Formula & System & Functional & Remark & Result \\
\hline
unmodified TiN (100) surface & ordered monolayer of the alcohol C12H26O (R-OH → RO* + ½ H2, R = dodecyl), 4.48 molecules per nm², 2 per cell & optB88-vdW on rev-vdW-DF2 geometries & not checked against measurements; noisy by about 0.05 eV & work function Φ of the uncoated substrate 3.19 eV \\
Si(100) 2×1 with both atoms of every dimer bearing one Cl & etch step (*Si)2(*SiCl)SiCl + Cl(g) → (*Si)(*SiCl)SiCl2 + *Si (Cl• breaking the Si-Si back bond; doped with P; P in place of a subsurface Si, two bonds from the site), 1.18 nm² cell & RPBE//r2SCAN+rVV10 & not checked against measurements; the radical is already chemically bound; without the halogen atom's spin-orbit coupling & adsorption energy before reaction (negative if bound) -1.93 eV \\
a-In-Ga-O (cation ratio In:Ga = 3:1) & O atom (bonded to 4 In; 3.89 Å from the defect) at an O vacancy holding two H (charge +2; as one H on metal and a hydroxyl; the missing O was bonded to 2 In and 2 Ga; nearest metals Ga at 1.8 Å, In at 2.4 Å, Ga at 2.4 Å, In at 2.4 Å and Ga at 3.4 Å) & r²SCAN & not checked against measurements; a learned potential made the glass; without the cell's charged background, about 0.2 eV higher per unit of positive charge; with the core hole its sign may differ & initial-state oxygen 1s core-electron binding energy minus its mean value in the film without defects 0.38 eV; initial-state contribution to the O 1s binding energy shift, referenced to the same atom with no defect present 0.14 eV \\
amorphous In-Ga-Zn-O (In:Ga:Zn = 2:1:3) & O atom (bonded to 3 Zn at 1.81 to 1.94 Å), defect-free, quenched sample 5 & LAK on r2SCAN geometries & such values missed their lab check; a learned potential made the glass & nuclear quadrupole coupling constant C_Q of ¹⁷O 4.57 MHz \\
otherwise clean InP(111)A-2×2 & reaction CH3* + H* → CH4(g) (recombinative desorption) at two bonded surface atoms (In-CH3 and P-H), 1.80 nm² cell & transition-state theory on HSE06-D3(BJ)//r2SCAN+rVV10 & r2SCAN+rVV10 missed its lab check on barriers; a higher saddle may lie on the way & log10(k/s⁻¹) at 400 °C 0.3; log10(k/s⁻¹) at 550 °C 2.7; log10(k/s⁻¹) at 700 °C 4.3 \\
a rearranged form of fluorinated α-Al2O3(1-102), with terminal F and bridging F, after replacing 0.8 O per nm² by 2 F each & 1.22 nm² cell & r2SCAN+rVV10 & a rebuilt layer, which a real surface needn't reach & q_F from Bader charge analysis, averaged over added F with 2 Al in the first coordination shell -0.90 e; average F-Al distance for added F with 2 bonded Al neighbors 1.833 Å \\
c-BN & point defect N$_\text{B}$, net spin 1 μB at charge +1 and 0 μB at charge 0 & HSE06 & - & (+/0) CTL above the VBM 2.80 eV; (+/0) CTL below the CBM 2.99 eV \\
V_O with added H near the a-HfO$_{2}$/a-Al$_{2}$O$_{3}$ interface & 0.9 Å into the amorphous Al2O3 from interface 1 & HISS & one site in one model; a metastable level in HSE06; includes a wider rearrangement of the stack; the same calculation in HSE06 missed its lab check & 0/-1 trap level above the valence band edge of amorphous HfO$_{2}$ 4.67 eV \\
gaseous HBr & name: hydrogen bromide & binary-encounter-Bethe (BEB) theory on G0W0 levels//ωB97X-D3(BJ) & not checked against measurements & electron energy at the peak of the ionisation cross section 62 eV \\
amorphous In-Ga oxide (In:Ga = 1:5) & Ga atom (neighbours O at 1.85, 1.86 and 1.87 Å; H at 1.55 Å; nearest metal Ga at 3.04 Å; 1.55 Å from the defect) at an O vacancy holding one H (charge +1; as H on metal; the missing O was bonded to 3 Ga; nearest metals Ga at 1.9 Å, Ga at 2.1 Å, Ga at 2.4 Å, Ga at 3.4 Å and Ga at 3.6 Å) & LAK ΔSCF on r2SCAN geometries & not checked against measurements; a learned potential made the glass; includes a lasting rearrangement of the glass; without the cell's charged background, about 0.2 eV higher per unit of positive charge & Ga 2p chemical shift in binding energy, referenced to the average of all Ga sites in the defect-free film -0.38 eV \\
PH$_{3}$ on the Al/Cu-terminated η2-CuAl(001) surface, with a the longest and b the shortest cell axis & - & optB88-vdW//rev-vdW-DF2 & the same calculation in rev-vdW-DF2 missed its lab check & E$_{ads}$ (negative if bound) -0.71 eV \\
Hf$_{0.5}$Zr$_{0.5}$O$_{2}$ in the tetragonal P42/nmc structure with Ba replacing 3.12% of the cations, charge-balanced by vacancies on 1.56% of the O sites & clamped to the polar phase's (111) plane at +2% biaxial strain, in its own lowest orientation, one quasi-random Zr16Hf15BaO63 cell & HSE06 on r2SCAN+rVV10 geometries & not checked against measurements; the tetragonal cell is distorted, and is tetragonal only on average & computed electronic band gap (counting any defect levels) 5.4 eV \\
Al(CH3CH(CH2)CH3)2Cl adsorbed on Al/Cu-terminated θ-CuAl2(101) & - & optB88-vdW//rev-vdW-DF2 & the same calculation in rev-vdW-DF2 missed its lab check on binding energies & harmonic-oscillator adsorption free energy at 10 Pa, 200 °C -0.25 eV; harmonic-oscillator adsorption free energy at 10 Pa, 300 °C 0.03 eV; harmonic-oscillator adsorption free energy at 10 Pa, 400 °C 0.32 eV \\
pair of neutral Lu atoms in vacuum & lowest electronic state found, spin-unrestricted & scalar-relativistic ωB97M-V & unlike r2SCAN's & N↑ − N↓ at 1.2 Å separation 4; N↑ − N↓ at 1.8 Å separation 0.00; N↑ − N↓ at 2 Å separation 2; N↑ − N↓ at 2.2 Å separation 2; N↑ − N↓ at 2.4 Å separation 0.00 \\
SiH3N(CH3)2 adsorbed on Si-terminated CoSi2(111) precovered with 2.7 Me-amd per nm² & 1.49 nm² cell, Me-amd: N,N'-dimethylacetamidinate & optB88-vdW//rev-vdW-DF2 & the same calculation in rev-vdW-DF2 missed its lab check on clean surfaces; an adsorbed state may be short-lived; the layer has a lower arrangement that the search missed; the clean surface's cell may differ in width; it binds differently on the clean surface & adsorption energy relative to that on the clean surface (positive = destabilized) 0.45 eV \\
F/SiO$_{2}$(101) (α-cristobalite, F coverage 4.9 nm⁻²) & recoil ejection of F from the surface, kick 50° from the outward normal at a random open azimuth to the F atom, which has 1 F-Si bond to the surface and is outermost, 1.63 nm² cell at 0 K & PBEsol on r2SCAN geometries & not checked against measurements & rigid dissociation energy for loss of neutral F (no atoms relaxed) 7.38 eV \\